Relaxed structures from a DFT study of Ni on Ti's site at the coherent twin boundary through the cations on (111) in TiN (Fm-3m)

They can include metastable forms and reference structures, such as a clean host or a free molecule. Learned potentials proposed many of the starting structures, and made any amorphous part.

A guest at one site (N126NiTi125, net moment 2 μB), relaxed in r2SCAN:
252
Lattice="8.9782 0 0 -4.4891 7.7754 0 0 0 34.3876" pbc="T T T"
Ti 1.501 0.867 1.154
Ti 4.485 0.867 1.154
Ti 7.482 0.862 1.159
Ti -0.002 3.457 1.154
Ti 2.993 3.451 1.154
Ti 5.987 3.457 1.154
Ti -1.496 6.046 1.154
Ti 1.498 6.049 1.159
Ti 4.487 6.049 1.159
N 0.003 1.729 2.374
N 2.993 1.728 2.374
N 5.983 1.729 2.374
N -1.496 4.32 2.374
N 1.497 4.317 2.374
N 4.489 4.317 2.374
N -2.99 6.913 2.374
N -0.002 6.913 2.374
N 2.993 6.911 2.35
Ti 2.993 0.005 3.591
Ti -1.496 2.593 3.591
Ti 1.501 2.589 3.591
Ti 4.485 2.589 3.591
Ti -2.992 5.183 3.591
Ti -0.001 5.183 3.591
Ti 2.993 5.214 3.559
Ti 1.523 7.76 3.559
Ti 4.463 7.76 3.559
N 1.477 0.853 4.802
N 4.508 0.853 4.802
N 7.482 0.863 4.822
N 0.002 3.455 4.826
N 2.993 3.478 4.802
N 5.984 3.455 4.826
N -1.496 6.049 4.826
N 1.497 6.048 4.822
N 4.488 6.048 4.822
Ni 2.993 1.728 6.006
Ti 2.993 6.911 6.035
Ti 0.023 1.733 6.052
Ti 5.962 1.733 6.052
Ti -1.496 4.32 6.054
Ti 1.504 4.297 6.052
Ti 4.482 4.297 6.052
Ti -2.977 6.929 6.052
Ti -0.016 6.929 6.052
N 0.002 0.001 7.231
N 5.983 0.001 7.231
N 1.494 2.593 7.23
N 4.491 2.593 7.23
N 7.482 2.586 7.229
N 0.005 5.187 7.229
N 2.993 5.181 7.231
N 5.98 5.187 7.229
N -1.496 7.773 7.23
Ti 1.505 0.869 8.515
Ti 4.48 0.869 8.515
Ti 7.482 0.858 8.52
Ti 2.993 3.446 8.515
Ti -0.015 3.464 8.541
Ti 6 3.464 8.541
Ti -1.496 6.031 8.541
Ti 1.501 6.05 8.52
Ti 4.484 6.05 8.52
N 0.002 0.001 9.82
N 5.983 0.001 9.82
N -1.496 2.592 9.82
N 1.491 2.595 9.814
N 4.494 2.595 9.814
N -2.992 5.183 9.82
N 0 5.183 9.82
N 2.993 5.181 9.82
N -1.496 7.77 9.814
Ti 0 1.727 10.996
Ti 2.993 1.728 11.001
Ti 5.986 1.727 10.996
Ti -1.496 4.32 11.027
Ti 1.497 4.32 10.996
Ti 4.489 4.32 10.996
Ti -2.993 6.912 10.996
Ti 0 6.912 10.996
Ti 2.993 6.911 11.016
N 1.496 0.863 12.224
N 4.49 0.863 12.224
N 7.482 0.865 12.225
N 0.002 3.455 12.226
N 2.993 3.457 12.224
N 5.984 3.455 12.226
N -1.496 6.05 12.226
N 1.496 6.047 12.225
N 4.49 6.047 12.225
Ti 0.001 0.001 13.466
Ti 5.984 0.001 13.466
Ti 1.494 2.593 13.464
Ti 4.492 2.593 13.464
Ti 7.482 2.587 13.467
Ti 0.004 5.186 13.467
Ti 2.993 5.182 13.466
Ti 5.981 5.186 13.467
Ti -1.496 7.772 13.464
N 0.001 1.728 14.679
N 2.993 1.728 14.675
N 5.985 1.728 14.679
N -1.496 4.32 14.677
N 1.497 4.319 14.679
N 4.489 4.319 14.679
N -2.992 6.912 14.679
N 0 6.912 14.679
N 2.993 6.911 14.677
Ti 1.496 0.864 15.894
Ti 4.489 0.864 15.894
Ti 7.482 0.864 15.894
Ti 0 3.456 15.896
Ti 2.993 3.456 15.894
Ti 5.985 3.456 15.896
Ti -1.496 6.048 15.896
Ti 1.496 6.047 15.894
Ti 4.489 6.047 15.894
N 0 0 17.12
N 2.993 0.001 17.12
N 5.986 0 17.12
N -1.496 2.592 17.12
N 1.497 2.592 17.12
N 4.489 2.592 17.12
N -2.992 5.183 17.12
N 0 5.183 17.12
N 2.993 5.184 17.12
Ti 0 1.728 18.346
Ti 2.993 1.728 18.346
Ti 5.985 1.728 18.346
Ti -1.496 4.32 18.346
Ti 1.496 4.32 18.346
Ti 4.489 4.32 18.346
Ti -2.993 6.912 18.346
Ti 0 6.912 18.346
Ti 2.993 6.911 18.347
N 1.496 0.864 19.562
N 4.489 0.864 19.562
N 7.482 0.864 19.562
N 0 3.456 19.562
N 2.993 3.456 19.562
N 5.986 3.456 19.562
N -1.496 6.047 19.562
N 1.496 6.047 19.562
N 4.489 6.047 19.562
Ti 0 0 20.776
Ti 2.993 0.001 20.776
Ti 5.986 0 20.776
Ti -1.496 2.592 20.776
Ti 1.497 2.591 20.776
Ti 4.489 2.591 20.776
Ti -2.993 5.184 20.776
Ti 0 5.184 20.776
Ti 2.993 5.184 20.776
N 0 1.728 22.015
N 2.993 1.728 22.016
N 5.985 1.728 22.015
N -1.496 4.32 22.015
N 1.496 4.32 22.015
N 4.489 4.32 22.015
N -2.993 6.911 22.015
N 0 6.911 22.015
N 2.993 6.911 22.015
Ti 1.496 0.864 23.235
Ti 4.489 0.864 23.235
Ti 7.482 0.864 23.235
Ti 0 3.456 23.235
Ti 2.993 3.456 23.235
Ti 5.986 3.456 23.235
Ti -1.496 6.047 23.235
Ti 1.497 6.048 23.235
Ti 4.489 6.048 23.235
N 0 0 24.424
N 2.993 0 24.424
N 5.986 0 24.424
N -1.496 2.592 24.424
N 1.496 2.592 24.424
N 4.489 2.592 24.424
N -2.993 5.183 24.424
N 0 5.183 24.424
N 2.993 5.184 24.424
Ti 0 1.728 25.719
Ti 2.993 1.728 25.719
Ti 5.985 1.728 25.719
Ti -1.496 4.32 25.719
Ti 1.496 4.319 25.719
Ti 4.489 4.319 25.719
Ti -2.992 6.912 25.719
Ti 0 6.912 25.719
Ti 2.993 6.911 25.719
N 0 0 27.013
N 2.993 0 27.013
N 5.986 0 27.013
N -1.496 2.591 27.013
N 1.497 2.592 27.013
N 4.489 2.592 27.013
N -2.993 5.184 27.013
N 0 5.184 27.013
N 2.993 5.184 27.013
Ti 1.495 0.863 28.201
Ti 4.49 0.863 28.201
Ti 7.482 0.864 28.202
Ti 0.001 3.455 28.2
Ti 2.993 3.457 28.201
Ti 5.984 3.455 28.2
Ti -1.496 6.049 28.2
Ti 1.496 6.047 28.202
Ti 4.489 6.047 28.202
N 0 1.729 29.422
N 2.993 1.728 29.422
N 5.985 1.729 29.422
N -1.496 4.32 29.423
N 1.496 4.319 29.422
N 4.49 4.319 29.422
N -2.992 6.911 29.422
N -0.001 6.911 29.422
N 2.993 6.911 29.423
Ti 0 0 30.659
Ti 2.993 -0.001 30.662
Ti 5.985 0 30.659
Ti 1.496 2.592 30.662
Ti 4.49 2.592 30.662
Ti 7.482 2.588 30.664
Ti 0.004 5.186 30.664
Ti 2.993 5.183 30.659
Ti 5.982 5.186 30.664
N 1.495 0.863 31.875
N 4.49 0.863 31.875
N 7.482 0.865 31.876
N 0 3.456 31.874
N 2.993 3.457 31.875
N 5.986 3.456 31.874
N -1.496 6.047 31.874
N 1.496 6.047 31.876
N 4.49 6.047 31.876
Ti 0.001 1.731 33.091
Ti 2.993 1.728 33.095
Ti 5.984 1.731 33.091
Ti -1.496 4.32 33.087
Ti 1.494 4.317 33.091
Ti 4.491 4.317 33.091
Ti -2.989 6.911 33.091
Ti -0.004 6.911 33.091
Ti 2.993 6.911 33.079
N 0 0 34.314
N 5.985 0 34.314
N -1.496 2.591 34.316
N 1.496 2.592 34.318
N 4.49 2.592 34.318
N -2.994 5.184 34.316
N 0.001 5.184 34.316
N 2.993 5.183 34.314
N -1.496 7.774 34.318

A guest at one site (N126NiTi125, net moment 1.9 μB), relaxed in r2SCAN:
252
Lattice="8.9782 0 0 -4.4891 7.7754 0 0 0 34.3876" pbc="T T T"
Ti 0 3.486 1.137
Ti -1.47 6.032 1.137
Ti 1.47 6.032 1.137
Ti 1.489 0.86 1.162
Ti 4.489 0.87 1.157
Ti 7.489 0.86 1.162
Ti 2.998 3.453 1.157
Ti 5.98 3.453 1.157
Ti 4.489 6.056 1.162
N 0 1.731 2.367
N 2.992 1.728 2.371
N 5.986 1.728 2.371
N -1.496 4.32 2.368
N 1.496 4.32 2.368
N 4.489 4.32 2.371
N -2.99 6.91 2.367
N 0 6.911 2.368
N 2.99 6.91 2.367
Ni 0 0 3.611
Ti -1.492 2.589 3.577
Ti 1.492 2.589 3.577
Ti 4.489 2.592 3.59
Ti -2.993 5.189 3.577
Ti 0 5.184 3.585
Ti 2.993 5.189 3.577
Ti -1.501 7.773 3.577
Ti 1.501 7.773 3.577
N 1.507 0.87 4.827
N 4.489 0.867 4.823
N 7.471 0.87 4.827
N 0 3.454 4.818
N 2.996 3.454 4.823
N 5.982 3.454 4.823
N -1.498 6.048 4.818
N 1.498 6.048 4.818
N 4.489 6.035 4.827
Ti 0 1.724 6.033
Ti -1.496 4.32 6.033
Ti 1.496 4.32 6.033
Ti -2.996 6.913 6.033
Ti 0 6.91 6.033
Ti 2.996 6.913 6.033
Ti 3.011 1.739 6.063
Ti 5.967 1.739 6.063
Ti 4.489 4.298 6.063
N 0 0 7.225
N 2.991 0 7.223
N 5.988 0 7.223
N -1.495 2.59 7.223
N 1.495 2.59 7.223
N 4.489 2.592 7.25
N -2.994 5.185 7.223
N 0 5.184 7.225
N 2.994 5.185 7.223
Ti 1.494 0.863 8.519
Ti 4.489 0.86 8.522
Ti 7.484 0.863 8.519
Ti 0 3.456 8.519
Ti 2.99 3.457 8.522
Ti 5.989 3.457 8.522
Ti -1.496 6.047 8.519
Ti 1.496 6.047 8.519
Ti 4.489 6.05 8.519
N 0 0 9.815
N 2.991 0.001 9.814
N 5.987 0.001 9.814
N -1.496 2.59 9.814
N 1.496 2.59 9.814
N 4.489 2.592 9.823
N -2.994 5.185 9.814
N 0 5.184 9.814
N 2.994 5.185 9.814
Ti 0 1.729 11.006
Ti 2.993 1.728 11.009
Ti 5.985 1.728 11.009
Ti -1.496 4.32 11.007
Ti 1.496 4.32 11.007
Ti 4.489 4.32 11.009
Ti -2.992 6.911 11.006
Ti 0 6.911 11.007
Ti 2.992 6.911 11.006
N 1.496 0.864 12.226
N 4.489 0.864 12.226
N 7.482 0.864 12.226
N 0 3.456 12.225
N 2.992 3.456 12.226
N 5.986 3.456 12.226
N -1.497 6.048 12.225
N 1.497 6.048 12.225
N 4.489 6.047 12.226
Ti 0 0 13.463
Ti 2.993 0 13.464
Ti 5.985 0 13.464
Ti -1.496 2.592 13.464
Ti 1.496 2.592 13.464
Ti 4.489 2.592 13.464
Ti -2.993 5.184 13.464
Ti 0 5.184 13.463
Ti 2.993 5.184 13.464
N 0 1.728 14.679
N 2.993 1.728 14.679
N 5.986 1.728 14.679
N -1.496 4.32 14.679
N 1.496 4.32 14.679
N 4.489 4.32 14.679
N -2.993 6.911 14.679
N 0 6.911 14.679
N 2.993 6.911 14.679
Ti 1.496 0.864 15.895
Ti 4.489 0.864 15.895
Ti 7.482 0.864 15.895
Ti 0 3.456 15.896
Ti 2.993 3.456 15.895
Ti 5.985 3.456 15.895
Ti -1.496 6.047 15.896
Ti 1.496 6.047 15.896
Ti 4.489 6.048 15.895
N 0 0 17.12
N 2.993 0 17.12
N 5.985 0 17.12
N -1.497 2.592 17.12
N 1.497 2.592 17.12
N 4.489 2.592 17.12
N -2.993 5.183 17.12
N 0 5.184 17.12
N 2.993 5.183 17.12
Ti 0 1.728 18.345
Ti 2.993 1.728 18.346
Ti 5.986 1.728 18.346
Ti -1.496 4.32 18.345
Ti 1.496 4.32 18.345
Ti 4.489 4.32 18.346
Ti -2.993 6.911 18.345
Ti 0 6.911 18.345
Ti 2.993 6.911 18.345
N 1.496 0.864 19.562
N 4.489 0.864 19.562
N 7.482 0.864 19.562
N 0 3.456 19.562
N 2.993 3.456 19.562
N 5.986 3.456 19.562
N -1.497 6.048 19.562
N 1.497 6.048 19.562
N 4.489 6.048 19.562
Ti 0 0 20.777
Ti 2.993 0 20.777
Ti 5.985 0 20.777
Ti -1.496 2.592 20.777
Ti 1.496 2.592 20.777
Ti 4.489 2.592 20.777
Ti -2.993 5.183 20.777
Ti 0 5.184 20.777
Ti 2.993 5.183 20.777
N 0 1.728 22.015
N 2.993 1.728 22.015
N 5.986 1.728 22.015
N -1.497 4.32 22.015
N 1.497 4.32 22.015
N 4.489 4.32 22.015
N -2.993 6.911 22.015
N 0 6.912 22.015
N 2.993 6.911 22.015
Ti 1.496 0.864 23.236
Ti 4.489 0.864 23.236
Ti 7.482 0.864 23.236
Ti 0 3.456 23.236
Ti 2.993 3.456 23.236
Ti 5.986 3.456 23.236
Ti -1.496 6.047 23.236
Ti 1.496 6.047 23.236
Ti 4.489 6.048 23.236
N 0 0 24.424
N 2.993 0 24.424
N 5.985 0 24.424
N -1.496 2.592 24.424
N 1.496 2.592 24.424
N 4.489 2.592 24.425
N -2.993 5.184 24.424
N 0 5.184 24.425
N 2.993 5.184 24.424
Ti 0 1.727 25.718
Ti 2.993 1.728 25.719
Ti 5.986 1.728 25.719
Ti -1.497 4.32 25.719
Ti 1.497 4.32 25.719
Ti 4.489 4.32 25.719
Ti -2.993 6.912 25.718
Ti 0 6.912 25.719
Ti 2.993 6.912 25.718
N 0 0 27.013
N 2.992 0 27.013
N 5.986 0 27.013
N -1.496 2.591 27.013
N 1.496 2.591 27.013
N 4.489 2.592 27.015
N -2.993 5.184 27.013
N 0 5.184 27.015
N 2.993 5.184 27.013
Ti 1.497 0.864 28.204
Ti 4.489 0.862 28.204
Ti 7.481 0.864 28.204
Ti 0 3.457 28.202
Ti 2.991 3.457 28.204
Ti 5.987 3.457 28.204
Ti -1.495 6.047 28.202
Ti 1.495 6.047 28.202
Ti 4.489 6.047 28.204
N 0 1.728 29.422
N 2.993 1.728 29.423
N 5.985 1.728 29.423
N -1.498 4.319 29.423
N 1.498 4.319 29.423
N 4.489 4.319 29.423
N -2.993 6.911 29.422
N 0 6.913 29.423
N 2.993 6.911 29.422
Ti 0 0 30.667
Ti 2.991 0 30.661
Ti 5.987 0 30.661
Ti -1.496 2.591 30.661
Ti 1.496 2.591 30.661
Ti 4.489 2.592 30.662
Ti -2.993 5.185 30.661
Ti 0 5.184 30.653
Ti 2.993 5.185 30.661
N 1.498 0.865 31.876
N 4.489 0.863 31.875
N 7.481 0.865 31.876
N 0 3.454 31.877
N 2.992 3.456 31.875
N 5.986 3.456 31.875
N -1.498 6.048 31.877
N 1.498 6.048 31.877
N 4.489 6.046 31.876
Ti 0 1.723 33.092
Ti 2.991 1.727 33.094
Ti 5.987 1.727 33.094
Ti -1.498 4.319 33.093
Ti 1.498 4.319 33.093
Ti 4.489 4.321 33.094
Ti -2.997 6.914 33.092
Ti 0 6.913 33.093
Ti 2.997 6.914 33.092
N 0 0 34.318
N -1.494 2.591 34.321
N 1.494 2.591 34.321
N 4.489 2.592 34.314
N -2.992 5.186 34.321
N 0 5.184 34.292
N 2.992 5.186 34.321
N -1.498 7.774 34.321
N 1.498 7.774 34.321

A guest at one site (N126NiTi125, net moment 1.1 μB), relaxed in r2SCAN:
252
Lattice="8.9782 0 0 -4.4891 7.7754 0 0 0 34.3876" pbc="T T T"
Ti 1.496 0.866 1.149
Ti 5.985 3.459 1.145
Ti 1.496 6.049 1.135
Ti 4.489 0.867 1.152
Ti 7.482 0.867 1.152
Ti -0.002 3.458 1.152
Ti 2.994 3.458 1.152
Ti -1.497 6.049 1.152
Ti 4.489 6.049 1.152
N 0.001 1.73 2.369
N 2.992 1.73 2.369
N 5.985 1.731 2.366
N -1.496 4.32 2.367
N 1.496 4.319 2.367
N 4.489 4.32 2.367
N -2.993 6.914 2.37
N -0.003 6.916 2.364
N 2.996 6.916 2.364
Ti 0.006 0.007 3.592
Ti 2.987 0.007 3.592
Ti 1.496 2.585 3.589
Ti 4.492 2.592 3.586
Ti 7.479 2.592 3.586
Ti 0.002 5.193 3.577
Ti 2.99 5.193 3.577
Ti 5.985 5.178 3.581
Ti 1.496 7.77 3.575
N 1.496 0.866 4.829
N 4.484 0.868 4.82
N 7.486 0.868 4.82
N 0 3.455 4.817
N 2.992 3.455 4.817
N 5.985 3.456 4.82
N -1.5 6.046 4.819
N 4.493 6.046 4.819
N 1.496 6.058 4.79
Ti 5.985 1.728 6.03
Ti -1.5 4.311 6.038
Ti 1.496 4.349 6.017
Ti 4.493 4.311 6.038
Ti -2.993 6.919 6.045
Ti 0.017 6.904 6.019
Ti 2.975 6.904 6.019
Ti 0.029 1.727 6.08
Ti 2.964 1.727 6.08
N -1.484 2.584 7.236
N 4.476 2.584 7.236
N 1.496 2.668 7.193
N 0.001 5.186 7.225
N 2.992 5.186 7.225
N 5.985 5.175 7.228
N -1.455 7.761 7.211
N 1.496 7.774 7.227
N 4.447 7.761 7.211
Ni 1.496 0.346 8.523
Ti 4.509 0.845 8.523
Ti 7.462 0.845 8.523
Ti 5.985 3.443 8.523
Ti 0.034 3.467 8.523
Ti 2.959 3.467 8.523
Ti -1.47 6.025 8.523
Ti 1.496 6.043 8.523
Ti 4.462 6.025 8.523
N -1.484 2.584 9.809
N 4.476 2.584 9.809
N 0.001 5.186 9.82
N 2.992 5.186 9.82
N 5.985 5.175 9.817
N -1.455 7.761 9.834
N 1.496 7.774 9.818
N 4.447 7.761 9.834
N 1.496 2.668 9.852
Ti 0.029 1.727 10.966
Ti 2.964 1.727 10.966
Ti 5.985 1.728 11.015
Ti -1.5 4.311 11.008
Ti 1.496 4.349 11.029
Ti 4.493 4.311 11.008
Ti -2.993 6.919 11.001
Ti 0.017 6.904 11.026
Ti 2.975 6.904 11.026
N 1.496 0.866 12.216
N 4.484 0.868 12.226
N 7.486 0.868 12.226
N 0 3.455 12.228
N 2.992 3.455 12.228
N 5.985 3.456 12.225
N -1.5 6.046 12.226
N 4.493 6.046 12.226
N 1.496 6.058 12.255
Ti 0.006 0.007 13.454
Ti 2.987 0.007 13.454
Ti 1.496 2.585 13.456
Ti 4.492 2.592 13.459
Ti 7.479 2.592 13.459
Ti 0.002 5.193 13.468
Ti 2.99 5.193 13.468
Ti 5.985 5.178 13.464
Ti 1.496 7.769 13.471
N 0.001 1.73 14.676
N 2.992 1.73 14.676
N 5.985 1.731 14.679
N -1.496 4.32 14.679
N 1.496 4.319 14.678
N 4.489 4.32 14.679
N -2.993 6.913 14.675
N -0.003 6.916 14.681
N 2.996 6.916 14.681
Ti 1.496 0.866 15.896
Ti 4.489 0.867 15.893
Ti 7.482 0.867 15.893
Ti -0.002 3.458 15.894
Ti 2.994 3.458 15.894
Ti 5.985 3.459 15.9
Ti -1.497 6.049 15.894
Ti 1.496 6.048 15.91
Ti 4.489 6.049 15.894
N 0 0.002 17.119
N 2.993 0.002 17.119
N 5.985 0.004 17.12
N -1.496 2.593 17.12
N 1.496 2.594 17.119
N 4.489 2.593 17.12
N -2.993 5.187 17.12
N -0.001 5.185 17.12
N 2.994 5.185 17.12
Ti 0 1.73 18.344
Ti 2.993 1.73 18.344
Ti 5.985 1.728 18.343
Ti -1.494 4.322 18.342
Ti 1.496 4.321 18.344
Ti 4.487 4.322 18.342
Ti -2.993 6.913 18.344
Ti 0 6.914 18.345
Ti 2.993 6.914 18.345
N 1.496 0.866 19.56
N 4.489 0.866 19.561
N 7.482 0.866 19.561
N 0 3.458 19.561
N 2.993 3.458 19.561
N 5.985 3.458 19.559
N -1.497 6.05 19.561
N 1.496 6.049 19.56
N 4.489 6.05 19.561
Ti 0.001 0.003 20.776
Ti 2.992 0.003 20.776
Ti 5.985 0.002 20.776
Ti -1.497 2.594 20.776
Ti 1.496 2.593 20.775
Ti 4.49 2.594 20.776
Ti -2.993 5.186 20.776
Ti 0 5.186 20.776
Ti 2.993 5.186 20.776
N 0 1.73 22.013
N 2.992 1.73 22.013
N 5.985 1.73 22.014
N -1.496 4.321 22.013
N 1.496 4.321 22.014
N 4.489 4.321 22.013
N -2.993 6.914 22.013
N 0 6.913 22.013
N 2.993 6.913 22.013
Ti 1.496 0.865 23.233
Ti 4.489 0.866 23.233
Ti 7.482 0.866 23.233
Ti 0 3.458 23.233
Ti 2.993 3.458 23.233
Ti 5.985 3.458 23.232
Ti -1.497 6.05 23.232
Ti 1.496 6.05 23.234
Ti 4.489 6.05 23.232
N 0 0.002 24.422
N 2.993 0.002 24.422
N 5.985 0.002 24.422
N -1.497 2.594 24.422
N 1.496 2.594 24.422
N 4.489 2.594 24.422
N -2.993 5.185 24.422
N 0 5.186 24.422
N 2.993 5.186 24.422
Ti 0 1.73 25.716
Ti 2.993 1.73 25.716
Ti 5.985 1.73 25.716
Ti -1.496 4.322 25.716
Ti 1.496 4.321 25.716
Ti 4.489 4.322 25.716
Ti -2.993 6.913 25.716
Ti 0 6.914 25.716
Ti 2.993 6.914 25.716
N 0 0.002 27.011
N 2.993 0.002 27.011
N 5.985 0.002 27.01
N -1.497 2.594 27.011
N 1.496 2.594 27.011
N 4.489 2.594 27.011
N -2.993 5.185 27.011
N 0 5.186 27.011
N 2.993 5.186 27.011
Ti 1.496 0.866 28.2
Ti 4.489 0.866 28.2
Ti 7.482 0.866 28.2
Ti 0 3.458 28.2
Ti 2.993 3.458 28.2
Ti 5.985 3.458 28.201
Ti -1.497 6.05 28.2
Ti 1.496 6.05 28.199
Ti 4.489 6.05 28.2
N 0 1.73 29.42
N 2.992 1.73 29.42
N 5.985 1.73 29.419
N -1.496 4.322 29.42
N 1.496 4.322 29.419
N 4.489 4.322 29.42
N -2.993 6.914 29.42
N 0 6.914 29.42
N 2.993 6.914 29.42
Ti 0.001 0.003 30.657
Ti 2.992 0.003 30.657
Ti 5.985 0.002 30.657
Ti -1.497 2.594 30.657
Ti 1.496 2.593 30.658
Ti 4.49 2.594 30.657
Ti -2.993 5.186 30.657
Ti 0 5.186 30.657
Ti 2.993 5.186 30.657
N 1.496 0.866 31.873
N 4.489 0.866 31.872
N 7.482 0.866 31.872
N 0 3.458 31.871
N 2.993 3.458 31.871
N 5.985 3.458 31.874
N -1.497 6.05 31.872
N 1.496 6.05 31.873
N 4.489 6.05 31.872
Ti 0 1.73 33.089
Ti 2.993 1.73 33.089
Ti 5.985 1.728 33.09
Ti -1.494 4.322 33.091
Ti 1.496 4.321 33.089
Ti 4.487 4.322 33.091
Ti -2.993 6.913 33.089
Ti 0 6.914 33.088
Ti 2.993 6.914 33.088
N 0 0.002 34.314
N 2.993 0.002 34.314
N 5.985 0.004 34.313
N -1.496 2.593 34.313
N 1.496 2.594 34.314
N 4.489 2.593 34.313
N -2.993 5.187 34.313
N -0.002 5.185 34.312
N 2.994 5.185 34.312
